DFT results

With DFT-PBEsol, we obtain for ordered Sr$_{0.5}$Ca$_{0.5}$O in P-3m1 a calculated direct gap E$_{g}$,dir of 3.281 eV.